| Formula | Symmetry | System | Method | Remark | Result |
|---|---|---|---|---|---|
| a-InGaZnO (In:Ga:Zn = 2:3:1) | - | In atom (neighbours O at 2.08, 2.12, 2.15 and 2.30 Å; H at 1.82 Å; nearest metal Ga at 3.18 Å; 1.82 Å from the defect) at an O vacancy holding two H (charge 0; as two H on metals; the missing O was bonded to 2 In and 2 Ga; nearest metals Ga at 2.2 Å, In at 2.3 Å, In at 2.4 Å, Ga at 2.5 Å and In at 3.4 Å) | LAK ΔSCF on r2SCAN geometries | not checked against measurements; a learned potential made the glass | In 3d core-level binding energy shift relative to the In average in the defect-free film -0.12 eV |
| amorphous In-Ga-Zn oxide (In:Ga:Zn = 1:1:4) | - | In atom (with a share of the trapped electrons; neighbours O at 2.15, 2.23, 2.29 and 2.31 Å; nearest metal Zn at 2.72 Å; 1.51 Å from the defect) at an O vacancy (charge 0; the missing O was bonded to 2 In and 2 Zn; nearest metals In at 1.5 Å, Zn at 1.8 Å, Zn at 2.2 Å, Ga at 3.0 Å and In at 3.1 Å) | HSE06 ΔSCF on r2SCAN geometries | not checked against measurements; a learned potential made the glass | In 3d core-level binding energy shift relative to the In average in the defect-free film -0.68 eV |
| a-InGaZnO (In:Ga:Zn = 10:1:1) | - | In atom (with a share of the trapped electrons; neighbours O at 2.16, 2.22, 2.26 and 2.28 Å; nearest metal In at 2.87 Å; 1.91 Å from the defect) at an O vacancy with one H 2.3 Å away (charge -1; as H on metal; the missing O was bonded to 3 In; the metals nearest to the vacant site are In at 1.5 Å, In at 1.9 Å, In at 2.3 Å, In at 3.1 Å and In at 3.5 Å) | LAK ΔSCF on r2SCAN geometries | not checked against measurements; a learned potential made the glass; it may ionize in a larger cell; metals trap two of the electrons, and in HSE06 such forms are almost never as stable as charge +1; without the cell's charged background, about 0.2 eV higher per unit of positive charge | In 3d core-level binding energy shift relative to the In average in the defect-free film -0.14 eV |
| a-InGaO (In:Ga = 1:2) | - | In atom (with a share of the trapped electrons; neighbours O at 2.09, 2.12, 2.25 and 2.30 Å; nearest metal In at 2.82 Å; 2.74 Å from the defect) at interstitial H (charge -1; as a hydroxyl; nearest metals Ga at 2.5 Å, Ga at 2.6 Å, In at 2.7 Å, In at 3.2 Å and Ga at 3.2 Å) | HSE06 ΔSCF on r2SCAN geometries | not checked against measurements; a learned potential made the glass; metals trap two of the electrons, and in HSE06 such forms are almost never as stable as charge +1; without the cell's charged background, about 0.2 eV higher per unit of positive charge | In 3d core-level binding energy shift relative to the In average in the defect-free film -0.63 eV |
| amorphous In-Zn oxide (In:Zn = 1:1) | - | In atom (with a share of the trapped electrons; neighbours O at 2.10, 2.13 and 2.24 Å; nearest metal In at 3.11 Å; 2.22 Å from the defect) at interstitial H (charge -1; as a hydroxyl; nearest metals In at 2.2 Å, Zn at 2.3 Å, Zn at 2.3 Å, Zn at 2.5 Å and Zn at 2.8 Å) | r2SCAN ΔSCF | not checked against measurements; a learned potential made the glass; it may ionize in a larger cell; metals trap two of the electrons, and in HSE06 such forms are almost never as stable as charge +1; without the cell's charged background, about 0.2 eV higher per unit of positive charge | In 3d core-level binding energy shift relative to the In average in the defect-free film -0.61 eV |
| amorphous InGaZnO₄ quenched at 3 K/ps | - | random atom, non-defective | r2SCAN ΔSCF | not checked against measurements; a learned potential made the glass | avg. ΔBE(In 3d) (16 sites, vs. mean In BE of the defect-free film) -0.08 eV; lowest of 16 site-resolved indium 3d binding-energy shifts, with the indium mean in the defect-free film taken as zero -0.62 eV; ΔBE(In 3d) relative to the In mean in the defect-free film (max of 16 sites) 0.37 eV; 1σ of the In 3d CLS (N = 16 sites) 0.28 eV; In 3d ⟨ΔEb⟩ over the 8 sites with bonds to 5 O (zero at the mean In binding energy of the film without defects) 0.06 eV; In 3d ⟨ΔEb⟩ over the 8 sites with bonds to 6 O (zero at the mean In binding energy of the film without defects) -0.21 eV |
| amorphous In-Ga oxide (In:Ga = 1:1) | - | In atom (neighbours O at 2.12, 2.14, 2.15 and 2.23 Å; H at 1.80 Å; nearest metal In at 3.24 Å; 1.8 Å from the defect) at an O vacancy holding two H (charge 0; as two H on metals; the missing O was bonded to 2 In and 2 Ga; nearest metals Ga at 2.2 Å, Ga at 2.2 Å, In at 2.3 Å, In at 2.8 Å and In at 3.4 Å) | LAK ΔSCF on r2SCAN geometries | not checked against measurements; a learned potential made the glass | In 3d core-level binding energy shift relative to the In average in the defect-free film 0.13 eV |
| amorphous In-Ga-Zn oxide (In:Ga:Zn = 2:1:2) | - | In atom (with a share of the trapped electrons; neighbours O at 2.28, 2.29, 2.34 and 2.42 Å; H at 2.30 Å; nearest metal Zn at 2.81 Å; 1.68 Å from the defect) at an O vacancy with one H 2.1 Å away (charge -1; as H on metal; the missing O was bonded to 3 In and 1 Zn; the metals nearest to the vacant site are Zn at 1.7 Å, In at 1.7 Å, In at 2.1 Å, In at 2.6 Å and Zn at 3.6 Å) | LAK ΔSCF on r2SCAN geometries | not checked against measurements; a learned potential made the glass; it may ionize in a larger cell; metals trap two of the electrons, and in HSE06 such forms are almost never as stable as charge +1; without the cell's charged background, about 0.2 eV higher per unit of positive charge | In 3d core-level binding energy shift relative to the In average in the defect-free film -0.12 eV |
| wurtzite GaN | P63mc | Be on Ga's site next to In on Ga's site, charge -1, atom: In with 4 N at 2.09 to 2.13 Å, part of the defect | r2SCAN ΔSCF | such values missed their lab check, which had only other elements | ΔEB(In 3d) relative to In_Ga (q = 0) -0.44 eV; initial-state In 3d binding-energy shift with respect to the In_Ga defect with charge 0 -0.44 eV; final-state relaxation contribution to the In 3d BE shift (reference: In on the Ga sublattice at charge 0) 0.00 eV |
| a-InZnO (In:Zn = 1:5) | - | In atom (with a share of the trapped electrons; neighbours O at 2.08, 2.16 and 2.24 Å; nearest metal Zn at 2.68 Å; 1.25 Å from the defect) at an O vacancy (charge 0; the missing O was bonded to 2 In and 2 Zn; nearest metals In at 1.2 Å, Zn at 2.0 Å, In at 2.5 Å, Zn at 2.7 Å and Zn at 3.6 Å) | r2SCAN ΔSCF | not checked against measurements; a learned potential made the glass | In 3d core-level binding energy shift relative to the In average in the defect-free film -0.29 eV |
| amorphous In-Ga oxide (In:Ga = 3:1) | - | In atom (neighbours O at 2.10, 2.10, 2.22, 2.34 and 2.43 Å; H at 1.82 Å; nearest metal In at 3.23 Å; 1.82 Å from the defect) at interstitial H (charge -1; as H on metal; nearest metals In at 1.8 Å, In at 1.9 Å, Ga at 2.8 Å, In at 3.1 Å and In at 3.4 Å) | LAK ΔSCF on r2SCAN geometries | not checked against measurements; a learned potential made the glass; usually not the lowest form at this charge; without the cell's charged background, about 0.2 eV higher per unit of positive charge | In 3d core-level binding energy shift relative to the In average in the defect-free film -0.10 eV |
| amorphous In-Zn oxide (In:Zn = 2:1) | - | metal with a share of the trapped electrons at an O vacancy holding one H (charge -1; with two electrons trapped on metals) | r2SCAN ΔSCF | not checked against measurements; a learned potential made the glass; without the cell's charged background, about 0.2 eV higher per unit of positive charge; most sites may ionize in a larger cell; some sites aren't minima in HSE06; some sites include a lasting rearrangement of the glass; most sites are probably less stable than at charge +1 | mean In 3d core-level binding-energy shift over 32 In sites (relative to the In mean in the defect-free film) -0.31 eV; minimum In 3d core-level binding-energy shift over 32 In sites (relative to the In mean in the defect-free film) -0.70 eV; In 3d core-level binding energy shift relative to the In average in the defect-free film (maximum over 32 sites where the atom is In) 0.12 eV; In 3d ⟨ΔEb⟩ over the 5 sites with bonds to 3 O (zero at the mean In binding energy of the film without defects) -0.36 eV; mean In 3d binding-energy shift of the 8 sites coordinated by 3 O and 1 H, referenced to the mean for In in the defect-free film -0.20 eV; In 3d ⟨ΔEb⟩ over the 16 sites with bonds to 4 O (zero at the mean In binding energy of the film without defects) -0.30 eV |
| a-InGaZnO (In:Ga:Zn = 1:4:1) | - | In atom (neighbours O at 2.05, 2.07, 2.12, 2.33 and 2.44 Å; nearest metal Zn at 3.07 Å), pristine structure from quench run 7 | r2SCAN ΔSCF | not checked against measurements; a learned potential made the glass | In 3d core-level binding energy shift relative to the In average in the defect-free film 0.64 eV |
| a-InGaZnO (In:Ga:Zn = 2:1:3) | - | In atom (neighbours O at 2.12, 2.17, 2.18 and 2.29 Å; H at 1.82 Å; nearest metal Zn at 2.99 Å; 1.82 Å from the defect) at an O vacancy holding two H (charge 0; as two H on metals; the missing O was bonded to 3 In and 1 Zn; nearest metals In at 2.0 Å, Zn at 2.3 Å, In at 2.5 Å, In at 2.5 Å and Zn at 2.6 Å) | HSE06 ΔSCF on r2SCAN geometries | not checked against measurements; a learned potential made the glass | In 3d core-level binding energy shift relative to the In average in the defect-free film 0.00 eV |
| amorphous In₂O₃ | - | In atom (with a share of the trapped electrons; neighbours O at 2.12, 2.13 and 2.14 Å; nearest metal In at 2.88 Å; 1.76 Å from the defect) at an O vacancy (charge 0; the missing O was bonded to 3 In; nearest metals In at 1.8 Å, In at 2.0 Å, In at 2.6 Å, In at 3.5 Å and In at 3.8 Å) | HSE06 ΔSCF on r2SCAN geometries | not checked against measurements; a learned potential made the glass; the structure isn't a minimum in HSE06 | In 3d core-level binding energy shift relative to the In average in the defect-free film -0.20 eV |
| zinc-blende ZnSe | F-43m | In on Zn's site next to a vacancy of Se, charge -1, atom: In with 3 Zn at 2.73 to 3.24 Å and 3 Se at 2.79 to 3.05 Å, part of the defect | PBEsol ΔSCF on r2SCAN geometries | such values missed their lab check, which had only other elements | ΔEB(In 3d) relative to In_Zn (q = +1) -1.35 eV |